Calculated properties

Task: estimate the r²SCAN result for the (11-20) facet of BaIrSbO<sub>6</sub> in P312 (t<sub>film</sub> = 10.6 Å).
Answer: ionization potential (IP) 5.5 eV

Q: What does PBEsol give for a (001) film of CaPtH4 (about 10 Å thick (on the ordered crystal's own axes))?
A: The ionization potential (IP) is 6.1 eV.

Task: estimate the HSE06 result for the (100) facet of tetragonal SFRO (t<sub>film</sub> = 11.0 Å) (remark: doubtful: this k-mesh is coarse for a metal).
Answer: ionization potential (IP) 4.4 eV

Q: What does HSE06 give for the (010) facet of CsTlCu<sub>2</sub>Cl<sub>4</sub> in I222 (t<sub>film</sub> = 4.0 Å)?
A: The ionization potential (IP) is 6.7 eV.

Task: estimate the HSE06 result for the (001) facet of IrAsTe in P2<sub>1</sub>3 (t<sub>film</sub> = 12.3 Å).
Answer: ionization potential (IP) 5.2 eV

Task: estimate the PBEsol result for the (11-20) surface of CsMoTeO6 in P312 (10.7 Å film).
Answer: ionization potential (IP) 7.2 eV

Q: What does HSE06 give for the (101) surface of Rb2TeCl6 in I4/m (17.7 Å film)?
A: The ionization potential (IP) is 6.7 eV.

Task: estimate the mBEEF result for the (010) facet of wolframite-type scandium niobate in P2/c (t<sub>film</sub> = 11.3 Å).
Answer: ionization potential (IP) 7.5 eV

Task: estimate the HSE06 result for the (001) surface of Ca2RhF8 in C2/m (8.5 Å film).
Answer: ionization potential (IP) 7.8 eV

Task: estimate the r2SCAN+D3(BJ) result for a sheet of kermesite (Sb2OS2) in P-1 (1 layer).
Answer: ionization potential (IP) 5.5 eV

Q: What does HISS give for a two-dimensional (2D) nanosheet of InGeS<sub>3</sub>?
A: The ionization potential (IP) is 6.4 eV.

Task: estimate the PBEsol result for the (100) facet of Ga<sub>2</sub>STe<sub>2</sub> in Imm2 (t<sub>film</sub> = 12.3 Å).
Answer: ionization potential (IP) 5.4 eV

Task: estimate the PBEsol result for the (110) facet of rock salt strontium sulfide in Fm-3m (t<sub>film</sub> = 10.6 Å).
Answer: ionization potential (IP) 4.0 eV

Task: estimate the r²SCAN result for the (001) facet of Y<sub>2</sub>PbTe<sub>4</sub> in C2/m (t<sub>film</sub> = 13.6 Å).
Answer: ionization potential (IP) 5.6 eV

Q: What does r2SCAN+D3(BJ)-ATM give for the (11-20) facet of InAl<sub>3</sub>As<sub>2</sub>Sb<sub>2</sub> in R3m (t<sub>film</sub> = 8.5 Å)?
A: The ionization potential (IP) is 5.2 eV.

Q: What does PBEsol give for the (110) facet of Zn<sub>3</sub>S<sub>2</sub>Se in Cmc2<sub>1</sub> (t<sub>film</sub> = 7.6 Å)?
A: The ionization potential (IP) is 6.1 eV.

Q: What does vdW-DF2 give for the (100) facet of In<sub>4</sub>GaP<sub>4</sub>As in I-4m2 (t<sub>film</sub> = 4.1 Å)?
A: The ionization potential (IP) is 5.4 eV.

Q: What does r²SCAN give for the (11-20) facet of La<sub>2</sub>LuScO<sub>6</sub> in P3m1 (t<sub>film</sub> = 5.6 Å)?
A: The ionization potential (IP) is 4.1 eV.

Task: estimate the r²SCAN result for the (001) facet of MgRuO<sub>4</sub> in P2/c (t<sub>film</sub> = 5.0 Å).
Answer: ionization potential (IP) 5.8 eV

Q: What does PBEsol give for the (010) surface of Ba2CN2I2 in C2/m (11.9 Å film)?
A: The ionization potential (IP) is 4.9 eV.

Task: estimate the HSE06+D3 result for a two-dimensional (2D) nanosheet of ordered InTe<sub>0.5</sub>S<sub>0.5</sub> in R3m (2 layers thick) (remark: doubtful).
Answer: ionization potential (IP) 6.1 eV

Q: What does HISS give for a two-dimensional (2D) nanosheet of Mg<sub>2</sub>Al<sub>2</sub>S<sub>2</sub>Se<sub>3</sub>?
A: The ionization potential (IP) is 5.6 eV.

Q: What does r²SCAN give for the (11-20) facet of AlB<sub>3</sub>N<sub>4</sub> in R3m (t<sub>film</sub> = 4.0 Å)?
A: The ionization potential (IP) is 5.5 eV.

Q: What does HSE06 give for the (010) facet of BaScCuSe<sub>3</sub> in P2<sub>1</sub>/m (t<sub>film</sub> = 6.0 Å)?
A: The ionization potential (IP) is 4.9 eV.